Computed values

intermetallic Hf<sub>4</sub>RhPd<sub>3</sub> (Pm)
functional: r2SCAN meta-GGA
states at the Fermi level per eV per atom of its element (Hf 5d): 0.94
states at the Fermi level per eV per atom of its element (Rh 4d): 0.19
states at the Fermi level per eV per atom of its element (Pd 4d): 0.13

intermetallic Sr<sub>2</sub>Au<sub>3</sub>InAl<sub>4</sub> (P-4m2)
functional: r2SCAN meta-GGA
electrons per atom (filled shells, Al 3p): 2.5
band centre from the Fermi level (filled shells, Al 3p): -2.86 eV

anorthite (Al<sub>2</sub>CaSi<sub>2</sub>O<sub>8</sub>) (P-1)
functional: r2SCAN meta-GGA
electrons per atom (filled shells, Al 3p): 0.7
band centre from the valence band top (filled shells, Al 3p): -3.42 eV
electrons per atom (filled shells, Si 3p): 0.9
band centre from the valence band top (filled shells, Si 3p): -3.91 eV
electrons per atom (filled shells, O 2p): 5.2
band centre from the valence band top (filled shells, O 2p): -2.34 eV

EuOs<sub>4</sub>B<sub>4</sub> (europium osmium boride) (P4<sub>2</sub>/n)
functional: r2SCAN meta-GGA
states at Fermi level with spin-orbit coupling: 0.63 per eV per atom